MgCaP2Se6 [R3], sheet, 4-layer-thick film by r2SCAN+rVV10 → ionization potential (IP) 6.50 eV
(010) Pb3MgS3Se surface [Cm], 6.1 Å thick layer by GGA-PBEsol → ionization potential (IP) 4.63 eV
(100) Ag2NaCl3 surface [I4/mmm], 3.9 Å thick layer by r2SCAN+D4 → ionization potential (IP) 6.17 eV
(100) Ga2Sc5N7 surface [C2/m], 9.8 Å thick layer by r2SCAN+SOC → ionization potential (IP) 5.10 eV
HfZr3S8 [R-3m], sheet, 3 layers by TASK → ionization potential (IP) 6.91 eV
(11-20) AlYCO surface [R-3m], 5.2 Å thick layer by r²SCAN → ionization potential (IP) 3.34 eV
(0001) Mn2MgF6 surface [R-3], 5.1 Å thick layer by r²SCAN → ionization potential (IP) 6.40 eV
Na2LiRhH6 [Fm-3m], (110) surface, 7.6 Å film by LAK → ionization potential (IP) 5.74 eV
(10-11) cadmium(II) oxide surface [P63/mmc], 8.2 Å thick layer by r²SCAN → ionization potential (IP) 6.09 eV
(11-20) GaBaGeH surface [P3m1], 6.5 Å thick layer by HSE → ionization potential (IP) 3.90 eV
cuprite (copper(I) oxide), (311)-oriented surface, 7.6 Å thick layer by r2SCAN+D4 → ionization potential (IP) 5.27 eV; vs measured: Cu2O (Pn-3m): ionisation energy 5.4 eV
CaOBr, Cl substituting for Br in a sheet, 1 in 8 by r²SCAN (remark: doubtful) → ionization potential (IP) 7.74 eV